First-principles data

Crystal & Symmetry & System & Functional & Remark & Result & experimental value \\
\hline
In7GaSe8 & R3m & sheet, 1 layer & vdW-DF & - & computed minimum direct band gap 1.273 eV & - \\
Ga2Sn4BiAs & I-4 & - & SevenNet-l3i5 (machine-learned potential) & - & VRH shear modulus G 6.50 GPa; Young's modulus E in the Hill approximation 18.22 GPa; highest Gamma-point phonon wavenumber of the calculated cell 211.1 1/cm; energy of mixing ΔE_mix (reference states: GaSn2Bi and GaSn2As, both in space group I-42d) 6.026 meV/atom; Poisson's ratio νH in the Hill approximation 0.402; speed of sound (longitudinal, polycrystalline) 2.624 km/s & - \\
A-type yttrium sesquioxide(10-11) & P-3m1 & 5.5 Å film & DFT-r2SCAN & - & computed minimum direct band gap 1.856 eV & bulk Y2O3 (Ia-3): band gap = 5.6 eV (approximate value) \\
majindeite (Mg2Mo3O8) & - & sodium substitutional on magnesium (6-fold site), 1 in 4 & DFT-PBEsol & doubtful: this method may have relaxed the cell to another structure than the given one & substitution energy E_sub 2.23 eV & - \\
Ga2AlP3 & I-4m2 & - & DFT-PBEsol & - & lattice parameter a 3.854 Å; cell length c 16.34 Å; volumetric mass density 3.547 g cm⁻³; average nearest-neighbor distance ⟨dNN⟩ 2.359 Å; mean interatomic distance between phosphorus and its 4 nearest neighbouring atoms 2.360 Å & - \\
W & Pm-3n & (110) surface, 15.1 Å film & DFT-PBEsol & - & mean density of states in a window of roughly ±0.2 eV centred on EF 0.780 states/eV per atom & - \\
Sn4S5 & I4/m & - & DFT-r2SCAN & - & mean density of states in a window of roughly ±0.4 eV centred on EF 0.371 states/eV per atom & - \\
Nb6WIr & Amm2 & neutral tungsten-on-iridium antisite defect, 32-atom cell, from the pure elements & DFT-HSE06 & doubtful: it includes the strain energy of another functional's geometry & formation enthalpy 1.92 eV & - \\